RuAl (CsCl-type) (111) plane, Ru-terminated, no roughness or adsorbates, (1×1) slab by r²SCAN => top-layer relaxation (negative inward) -16.9 %
clean, atomically flat FeB-type TiSi(010) surface, (1×1) slab by r²SCAN => top-layer relaxation (negative inward) -2.9 %
bcc Mo(110) with a flat, clean surface, 112 Å² surface cell by r²SCAN => top-layer relaxation (negative inward) -4.8 %
MnP-type RhSi(010) with a flat, clean surface, 142 Å² surface cell by r²SCAN => top-layer relaxation (negative inward) -11.3 %
hcp Ru(10-11) with a flat, clean surface, cut with its top layer 1.71 Å above the next, primitive surface cell by r²SCAN => top-layer relaxation (negative inward) -13.6 %
D022 Al3Ti(112) with a flat, clean surface, (1×1) slab by r²SCAN => top-layer relaxation (negative inward) -0.2 %